Crystal	Space group	Case	Functional	Result
Y6SbAs2P3	C2/m	121Sb Mössbauer spectrum	r²SCAN	isomer shift against InSb (Sb) 1.34 mm/s; quadrupole coupling (Sb) -0.74 mm/s; field gradient Vzz (Sb) 1.69 ×10²¹ V/m²; field gradient's asymmetry (Sb) 0.36
ordered Hf0.75Ti0.25Rh	P4/mmm	-	r²SCAN	states at the Fermi level per eV per atom of its element (Hf 5d) 0.79; states at the Fermi level per eV per atom of its element (Ti 3d) 1.24; states at the Fermi level per eV per atom of its element (Rh 4d) 0.68